First-principles data

With DFT-r2SCAN, we obtain for an ordered alloy with Ge on 1 of 16 Ru sites in Ru (space group P6₃/mmc, No. 194) (neutral Ru₁₅Ge supercell, space group P-6m2) (remark: good to about 1 Å³) a volume change per Ge atom (from the pure host) of 1.0 Å³.